r²SCAN+rVV10 predicts that a surface O atom (bonded to Si, and to B of the adsorbate; 0.4 Å below the adsorbate-free surface's top heavy atom) beside the adsorbed product of the step O-H* + BCl3 → O-BCl2* + HCl on OH-terminated amorphous SiO$_2$ (4.1 OH nm⁻²) (surface coverage 0.69 nm⁻²) (remark: one small patch, and a learned potential made the glass; the surface is metastable, as it has a lower form; the product may have lower forms) has a bond length O-Si of 1.63 Å and a bond length O-B (to the adsorbate) of 1.33 Å.

r²SCAN+rVV10 gives an O atom (bonded to 2 Si of the surface) of reacted N2O (split into N2 (with no bond to the surface) and O (on Si)) on Si(100)-(2×1), with one F on each dimer atom (coverage 0.85 per nm²) (remark: other products may be lower) a bond length O-Si (to the surface) of 1.64 Å and a height above the adsorbate-free surface's top heavy atom of -0.9 Å.

r²SCAN+rVV10 gives a surface O atom (bonded to Si, and to Zr of the adsorbate; 0.1 Å above the adsorbate-free surface's top heavy atom) beside reacted Zr(NMe2)4 (turned into C8H26N4Zr (with H2 from the slab, on O)) on (0001) surface of 4H-SiC with every top-layer Si atom terminated by a single OH (surface coverage 1.02 nm⁻²) (remark: an idealized termination; other products may be lower) a bond length O-Si of 1.63 Å and a bond length O-Zr (to the adsorbate) of 2.06 Å.

r2SCAN meta-GGA predicts that interstitial O in zinc-blende SiGe (F-43m) (an ordered alloy, charge 0, Cs symmetry) has a bond length O-Si (at the defect, 64-site cell, one k-point) of 1.607 Å and a net spin moment of 0 μB.